We ran r2SCAN+rVV10 on Ta2WO7 [C2/c, no. 15] and found that its theoretical Eg is 0.00 eV.
We ran HSE on LiLu(NO3)3Cl [P1, no. 1] and found that its theoretical Eg is 5.60 eV.
When TaBeB [P6_3/mmc, no. 194] is calculated with r²SCAN, the theoretical Eg is 0.00 eV.
We ran r²SCAN on Co7B [Im-3m, no. 229] and found that its theoretical Eg is 0.00 eV.
We ran HSE on SiO [Cmcm, no. 63] and found that its theoretical Eg is 0.69 eV.
We ran r²SCAN on BaSnSb2S6 [C2/c, no. 15] and found that its theoretical Eg is 1.41 eV.
When GeMoSe5 [P-1, no. 2] is calculated with r2SCAN+rVV10, the theoretical Eg is 0.98 eV.
We ran r²SCAN on Co2RhSi [R-3m, no. 166] and found that its theoretical Eg is 0.00 eV.
We ran r2SCAN+rVV10 on NbPd3Te3 [Amm2] and found that its theoretical Eg is 0.00 eV.
We ran HSE on Ba2Sr2MnFeTa2O12 [C2/m] and found that its theoretical Eg is 2.11 eV.
When Ti3Mn5Al [C2/m, no. 12] is calculated with r²SCAN, the theoretical Eg is 0.00 eV.
When Pb2InSbTe4 [R-3m, no. 166] is calculated with HSE, the theoretical Eg is 0.00 eV.
When Fe4In2O9 [P-3c1, no. 165] is calculated with HSE, the theoretical Eg is 3.42 eV.
We ran r2SCAN+U on LiCrBO3(OH) [Cc, no. 9] and found that its theoretical Eg is 3.34 eV.
We ran r²SCAN on double perovskite La2MgGeO6 and found that its theoretical Eg is 4.89 eV.
We ran r²SCAN on Fe5Pd [P4/mmm, no. 123] and found that its theoretical Eg is 0.00 eV.
When Tl2BaGeTe4 [P-42_1c, no. 114] is calculated with r²SCAN, the theoretical Eg is 0.53 eV.
We ran r2SCAN+rVV10 on Bi2PdHfSe6 [P3] and found that its theoretical Eg is 0.00 eV.
We ran r²SCAN on Mn4Fe4C [I4/mmm, no. 139] and found that its theoretical Eg is 0.00 eV.
When Ta4NiH5 [F222, no. 22] is calculated with r²SCAN, the theoretical Eg is 0.00 eV.
When V2MoO4 [Cc] is calculated with r2SCAN+U, the theoretical Eg is 0.71 eV.
When NiSi(BO3)2 [R-3, no. 148] is calculated with HSE, the theoretical Eg is 5.78 eV.
We ran r²SCAN on Li6Sb2O7 [P1, no. 1] and found that its theoretical Eg is 3.70 eV.
We ran r²SCAN on Fe2ZnGa3Ge2 [P2_1/c, no. 14] and found that its theoretical Eg is 0.00 eV.